Calculations on Sr₂Au₃Ga₄Al [No. 115] with r²SCAN yield a Pugh's ratio B/G of 3.23.
Calculations on La₂CoGa₂ [No. 2] with r²SCAN yield an average volume per atom of 23.9 Å^3/atom.
With HSE06 + SOC, we obtain for SrAgScSe3 [P21/m] a thermopower of the undoped material at 600 K assuming DOS-proportional scattering of -393 μV K⁻¹.
Calculations on O on F's site in CsBF4 [Pnma] (site 4c at 0.12 0.25 0.56, in the growth that favours it most) with r²SCAN with HSE06 band edges yield a defect formation energy at the valence band maximum (q = +2) of -0.69 eV.
Calculations on SrIr2 [Fd-3m] with r²SCAN yield an electric field gradient (EFG) Vzz at iridium nuclei of -18.3 ×10²¹ V/m², an electric field gradient asymmetry η at the iridium nucleus of 0.00, an Ir quadrupolar coupling constant CQ (absolute value) of 360 MHz and a highest pure quadrupole resonance frequency of iridium of 180 MHz.
Calculations on Sr₄SbNTe [No. 63] with r²SCAN + SOC (remark: The undoped crystal's own electrons and holes change the coefficient by 10 μV/K or more up to 10¹⁹ per cm³ at 900 K, and the second set's often at heavier doping and lower temperature too. Those values hang on the gap, and on giving electrons and holes the same relaxation time. r2SCAN usually makes a gap too narrow. HSE06 gives these bands a gap of 1.09 eV) yield an undoped electrical conductivity over relaxation time along the a axis at room temperature of 2.1e-06 ×10¹⁸ per Ω m s and an intrinsic b-axis conductivity per unit relaxation time (σb/τ) at room temperature of 6.7e-07 ×10¹⁸ per Ω m s.
With r²SCAN, we obtain for Ca5Ge2As [I4/mcm] a shortest Ge–Ge distance of 2.60 Å, a distance between the nearest calcium and germanium atoms of 3.06 Å and a distance between the nearest calcium and arsenic atoms of 3.23 Å.
Calculations on VCo2Al3 [P4/mmm] with r²SCAN + SOC yield a magnetic anisotropy energy density of 0.34 MJ/m³ and a MCA energy of 0.053 meV per magnetic atom.
Calculations on Mn₂VSe₆ [No. 12] with r²SCAN + SOC yield a Mn orbital magnetic moment (spin quantization axis along [2 0 1̄]) of 0.028 μ_B, a V orbital magnetic moment (spin quantization axis along [2 0 1̄]) of -0.033 μ_B and an orbital moment μL of Mn for b-axis magnetisation of 0.028 μ_B.
Calculations on epsilon-VO(PO₄) [No. 9] with r²SCAN yield a one-dimensional rms displacement of V atoms at 0 K of 0.039 Å, a one-dimensional rms displacement of P atoms at 0 K of 0.040 Å and a one-dimensional rms displacement of O atoms at 0 K of 0.059 Å.
Calculations on Y₃Al₃Cr₂O₁₂ [No. 230] (at T = 300 K) with r²SCAN+U yield a phonon frequency below which 50% of the heat is carried for a grain size of 100 nm of 84 cm^-1 and a phonon frequency below which 90% of the heat is carried for a grain size of 100 nm of 266 cm^-1.
Calculations on Nb on the Li site in Li₃NbO₄ [No. 13] (at (0, 0.09, 0.25) on a 2e lattice site) with r²SCAN with HSE06 band edges (remark: further charges may be stable) yield a spectral width of the emission at room temperature (h⁺ capture, initial q = +2) of 0.69 eV.